Calculated properties

Calculations on Sr3Sc4Zn10 (No. 187) with PBEsol yield a shear modulus G of 22 GPa and a Young's modulus of elasticity of 57 GPa.

Calculations on Ta2S (No. 13) with r²SCAN yield an E_form of -0.69 eV/atom.

Calculations on Cd3Zn2TeSe4 (No. 44) with r2SCAN+rVV10 yield an E_form of -0.70 eV/atom.

Calculations on CaDy2Se4 (No. 10) with HSE06 (remark: 4f levels left out) yield a calculated minimum direct energy gap of 1.86 eV.

Calculations on Magnéli phase Ti9O17 with r2SCAN+U yield a largest local moment of 0.58 μ_B, a magnetization of 0.00 T and an energy of the lowest non-ferromagnetic order relative to the ferromagnetic state of -7 meV per magnetic atom.

Calculations on LiPO3NH3 (R3) with r²SCAN yield a density of 1.89 g/cm3, a decomposition energy ΔE_d (compound minus competing phases) of 22 meV per atom and a cohesive energy per atom of 4.34 eV/atom.

Calculations on the (11-1) surface of Sr2Ni2GeP (P21) (no spin) with r²SCAN yield a surface energy of 1.06 J m-2.

Calculations on HfSe5 (No. 63) with r2SCAN+D4 yield an area-normalized exfoliation energy of 13.8 meV/Å^2 and an exfoliation energy excluding the vdW contribution of 3.9 meV/Å^2.

Calculations on a Sr5Bi3O(213) slab (No. 140) with r2SCAN+rVV10 (remark: perhaps lowered by a distortion) yield a surface energy of 0.69 J m-2.

With HSE06, we obtain for CuGaSiTe4 (No. 7) a calculated minimum direct energy gap of 1.79 eV.

With r²SCAN, we obtain for ZrTiC (No. 216) a shear modulus G of 75 GPa and a Young's modulus of elasticity of 189 GPa.

Calculations on ordered CaTe0.5S0.5 (No. 194) with r2SCAN+rVV10 yield a shear modulus G of 34 GPa and a Young's modulus of elasticity of 84 GPa.

Calculations on YMgNiBi2 (No. 160) with HSE06+D3 yield a V/N of 23.1 Å^3/atom.

With r²SCAN, we obtain for TiWFe4Al2 (R3m) an incompressibility of 156 GPa.

With r²SCAN, we obtain for a ZrIr(112) slab (No. 63) a surface energy of 2.00 J m-2.

Calculations on the (111) surface of La4Pd3Cu (Pmm2) with r²SCAN yield a surface energy of 0.86 J m-2.

Calculations on Li11Ga4C24 (No. 164) with r2SCAN+rVV10 yield an E_form of -0.08 eV/atom.

Calculations on LiIr2Ge (Fm-3m) with r²SCAN yield a magnetic moment of 0.00 μB per atom.

Calculations on MgBe3Se4 (Amm2) with r2SCAN+rVV10 yield a V/N of 19.2 Å^3/atom.

With HSE06, we obtain for Ca3Lu4O9 (No. 12) a calculated VBM–CBM gap of 4.87 eV.

With the study of doping limits (r2SCAN+rVV10, against HSE06's band edges), we obtain for ordered GeTe0.25Se0.75 (No. 31) an n-type dopability limit below the conduction-band minimum (CBM) of 0.80 eV, a p-type pinning energy relative to the VBM of -0.47 eV and a lower of the two doping limits, each measured into the gap from its band edge of -0.47 eV.

Calculations on Ti7V2B6C5 (No. 65) with r²SCAN yield a magnetic moment of 0.00 μB per atom.

Calculations on an Ag4ScSn3Te8(10-14) slab (No. 166) with r²SCAN yield a surface energy of 0.35 J m-2.

Calculations on PtSb2(PO4)2(P2O7)2 (R-3) with r2SCAN+rVV10 yield a V/N of 12.6 Å^3/atom.